Computed values

DFT (r2SCAN) run on GaPtS (space group P21/c), (22-1) slab finished: surface energy γ = 0.68 J/m²
HSE06+D3 run on KO2 (space group Immm) finished: net magnetic moment μ = 0.00 μB/atom
r²SCAN+D4 run on PtS2 (space group R-3m), (0001) slab finished: surface energy γ = 0.15 J/m²
hybrid DFT (HSE06) run on CuCl2 (space group Pnnm) finished: calculated bandgap = 2.90 eV
r²SCAN+rVV10 run on ZrRaSe3 (space group P63cm) finished: D_calc = 6.25 g/cm^3, formation energy ΔEcp relative to the most competing phases = 12 meV atom⁻¹, cohesive energy Ec = 5.05 eV atom⁻¹
Boltzmann equation in PET-MAD, on a structure that the potential relaxed and DFT didn't run on WV2Rb2TeO12 (space group C2), temperature: 300 finished: average κL at room temperature (MLIP, BTE) = 1.54 W m-1 K-1, phonon thermal conductivity in the direction of highest conductivity at room temperature from Boltzmann transport calculations with an ML potential = 1.98 W m-1 K-1, κL along the lowest-κ direction at room temperature (MLIP, BTE) = 1.10 W m-1 K-1, ratio of maximum to minimum directional lattice thermal conductivity at room temperature from the Boltzmann transport equation with a machine learning interatomic potential = 1.81, mean lattice contribution to the thermal conductivity at room temperature with all elements monoisotopic (Boltzmann equation, machine-learnt potential) = 1.54 W m-1 K-1, mean ratio of phonon linewidth to phonon frequency at room temperature from the Boltzmann equation with MLIP force constants = 3.17 %
r²SCAN+rVV10 run on PbSrBaRaTe4 (space group Pmma) finished: D_calc = 6.01 g/cm^3, cohesive energy Ec = 4.00 eV atom⁻¹
r²SCAN+rVV10 run on CsHgP (space group Cmcm) finished: average volume per atom = 36.0 Å^3/atom
DFT (r2SCAN) run on W4Ti3C7 (space group R-3m), (10-14) slab finished: surface energy γ = 3.23 J/m²
Boltzmann transport with scattering in proportion to the density of states (r²SCAN's bands fitted to HSE06's, with spin-orbit coupling) run on Ga2AuLiTe4 (space group I-42m), temperature: 600, bands: hse06, doping: 19 finished: n-type Seebeck coefficient S (10¹⁹ cm⁻³, 600 K, DOS-proportional scattering) = -217 μV/K, Seebeck coefficient α at nh = 10¹⁹ cm⁻³ and T = 600 K with relaxation time τ ∝ 1/DOS = 196 μV/K
DFT (r2SCAN) run on GaCo8Fe4Mn3 (space group P4/mmm) finished: calculated bandgap = 0.00 eV
hybrid DFT (HSE06) run on ScBiSe3 (space group P21/m) finished: calculated bandgap = 1.54 eV
r²SCAN+rVV10 run on PdPbO2 (space group Imma) finished: shear modulus = 20 GPa, Young modulus = 56 GPa
DFT-PBEsol run on Hf2CPo (space group P63/mmc) finished: average volume per atom = 17.9 Å^3/atom
rev-vdW-DF2 run on Ru2TaH (space group Immm) finished: net magnetic moment μ = 0.00 μB/atom
DFT (r2SCAN) run on antifluorite Cu2Te finished: net magnetic moment μ = 0.00 μB/atom
DFT (r2SCAN) run on K (space group P63/mmc) finished: electrical resistivity at 300 K = 3.4 micro-ohm cm [lab value: K (Im-3m): resistivity = 6.8 μΩ cm (293 K)]
DFT (r2SCAN) run on AlSbO3 (space group R-3) finished: net magnetic moment μ = 0.00 μB/atom
DFT (r2SCAN) run on SnBiTe (space group P-3m1) finished: D_calc = 7.65 g/cm^3, formation energy ΔEcp relative to the most competing phases = 88 meV atom⁻¹, cohesive energy Ec = 2.69 eV atom⁻¹, total density of states (TDOS) at EF = 0.04 per eV per atom
DFT (r2SCAN) run on SnP (space group I4mm) finished: D_calc = 5.54 g/cm^3, formation energy ΔEcp relative to the most competing phases = 41 meV atom⁻¹, total density of states (TDOS) at EF = 0.24 per eV per atom [lab value: density = 5.68 g/cm³ (GeP type, tetragonal, high-pressure phase quenched to ambient, powder X-ray diffraction)]
DFT (r2SCAN) run on W2TaSi5 (space group P4/mmm), (102) slab finished: surface energy γ = 1.90 J/m²
DFT (r2SCAN) run on MoNb2Zr2N6 (space group Amm2), no spin finished: calculated bandgap = 0.00 eV
DFT (r2SCAN) run on Pb2GaIn8 (space group C2/m) finished: shear modulus = 6 GPa, Young modulus = 17 GPa
hybrid DFT (HSE06) run on LaBaSbSe (space group R3m) (remark: with a line 95% as strong at 98 cm⁻¹) finished: ν (strongest IR line, HSE06) = 110 cm^-1